{"compound": "reaction W((CH3)3CN)2(N(CH3)2)2(g) + CH3OH(g) → W(s) + HN(CH3)2(g) + CH3NCH2(g) + 2 CH3CN(g) + CO(g) + 4 CH4(g)", "method": "optB88-vdW//rev-vdW-DF2", "remark": "this method missed its lab check, putting depositions too far uphill", "electronic energy change of the reaction, ΔE [eV]": 3.33, "reaction free energy ΔG(T = 200 °C, pi = 1 bar for each gas) [eV]": -2.30, "reaction free energy ΔG(T = 300 °C, pi = 1 bar for each gas) [eV]": -3.35, "reaction free energy ΔG(T = 400 °C, pi = 1 bar for each gas) [eV]": -4.38}
{"compound": "formation of solid ZrSi2 from ZrBr4(g), 2 SiCl4(g) and 6 H2(g) with release of 4 HBr(g) and 8 HCl(g)", "method": "optB88-vdW//rev-vdW-DF2", "remark": "this method missed its lab check, putting depositions too far uphill", "electronic energy change of the reaction, ΔE [eV]": 10.21, "reaction free energy ΔG(T = 200 °C, pi = 1 bar for each gas) [eV]": 7.92, "reaction free energy ΔG(T = 300 °C, pi = 1 bar for each gas) [eV]": 7.45, "reaction free energy ΔG(T = 400 °C, pi = 1 bar for each gas) [eV]": 6.99}